[BEEF-vdW] L12 Fe3Ge (remark: doubtful): spin polarisation of the electronic states near the Fermi level = -44.14 %
[DFT (PBEsol)] Al12Si in Im-3, (001) surface, 7.6 Å film (remark: doubtful): D(E) averaged from about 0.2 eV below to about 0.2 eV above E_F = 0.405 states/eV per atom
[DFT (r2SCAN)] HfN4Ti2Zr in No. 166, (11-20) surface, 6.2 Å thick: average nearest-neighbour interatomic distance = 2.039 Å, separation of the film's two opposite outermost atomic planes = 4.585 Å, shortest interatomic distance d_min = 1.961 Å
[r²SCAN+D4] CuLi5O4 in No. 12, Cd-on-Cu substitution (Cd_Cu), 1 out of 7: cell spin magnetic moment = 1 μB, highest spin magnetic moment among all atomic sites = 0.190 μB
[MACE-MPA-0 (machine-learned potential)] N2OZr6 in No. 58: Hill shear modulus = 78.37 GPa, modulus of elasticity (Hill average) = 202.8 GPa, VRH Poisson's ratio = 0.294, polycrystalline longitudinal sound velocity = 6.304 km s⁻¹, transverse acoustic velocity v_T in polycrystalline form = 3.404 km s⁻¹, Debye temperature from elastic wave velocities = 447.7 K
[DFT (r2SCAN)] GeBi2Se4 in R-3m, neutral Ge-on-Bi antisite, under +0.8% of biaxial strain in the (0001) plane (on the ordered crystal's own axes), 28-atom cell, from the pure elements (remark: doubtful: it includes the strain energy of another functional's geometry): formation energy E_f = -0.48 eV
[DFT (r2SCAN)] Y2TiInN in P4/mmm, V substituting for Ti, 16.7% V: D(E) averaged from about 0.4 eV below to about 0.4 eV above E_F = 0.407 states/eV per atom, spin polarisation of the electronic states near the Fermi level = 9.94 %, cell spin magnetic moment = 11.67 μB, highest spin magnetic moment among all atomic sites = 2.104 μB
[SOGGA] F4MnZn in No. 14, (010) surface, 4.8 Å thick (remark: not the ground state): highest spin magnetic moment among all atomic sites = 4.530 μB
[DFT (r2SCAN)] Co4NbP4Ta3 in No. 6: D(E) averaged from about 0.4 eV below to about 0.4 eV above E_F = 0.653 states/eV per atom, mixing enthalpy with respect to Pnma TaCoP and Pnma NbCoP = -1.314 meV atom⁻¹
[DFT (PBEsol)] CrNaSe2 in No. 164, Mn-on-Cr substitution (Mn_Cr), 1 out of 9: cell spin magnetic moment = 28 μB, highest spin magnetic moment among all atomic sites = 3.792 μB
[OFR2] Ta2VO6 in P42/mnm, Si substituting for O (site 1 of 2), 1 in 24 (remark: not the ground state): cell spin magnetic moment = 10 μB, highest spin magnetic moment among all atomic sites = 2.381 μB
[DFT (PBEsol)] Ag2AsCsPRb3 in No. 6: average volume per atom = 32.0 Å³ per atom
[SCAN+rVV10] IrPb4 in No. 125: reflectance at 589 nm = 61.06 %, refractive index n (λ = 589 nm) = 3.041, k at 589 nm = 3.861, refractive index n (λ = 193 nm) = 0.805, k at 193 nm = 2.134
[DFT (r2SCAN)] Al4Cu7PtRu2 in No. 38: mean bond length at the Pt site for 12-fold coordination = 2.685 Å
[r²SCAN+SOC] Mg2N3Ta in No. 15 (remark: doubtful: it includes the strain energy of another functional's geometry): E_form = -1.32 eV/atom
[vdW-DF] IrO5V in No. 15, neutral missing vanadium atom (Va_V), pure-element reservoirs, 28-atom supercell (remark: doubtful: it includes the strain energy of another functional's geometry): formation energy E_f = 10.13 eV